Calculated properties

compound, symmetry, case, method, remark, result
B-Nb2O5, C2/c, Be on Nb's site, HSE06, this charge state isn't settled, "shortest Be–O bond length, q = +3 1.62 angstrom; displacement of Be from the lattice site in charge state +3 1.62 angstrom; shortest Be–O bond length, q = +2 1.53 angstrom; displacement of Be from the lattice site in charge state +2 1.39 angstrom; shortest Be–O bond length, q = +1 1.56 angstrom; displacement of Be from the lattice site in charge state +1 1.00 angstrom"
tetragonal perovskite barium titanate, -, Be-on-Ti substitution, r2SCAN, the perfect host is probably unstable at 0 K; this charge state isn't settled, "shortest Be–O bond length, q = +2 1.62 angstrom; displacement of Be from the lattice site in charge state +2 0.93 angstrom; shortest Be–O bond length, q = +1 1.63 angstrom; displacement of Be from the lattice site in charge state +1 0.75 angstrom; shortest Be–O bond length, q = -2 1.61 angstrom; displacement of Be from the lattice site in charge state -2 0.79 angstrom"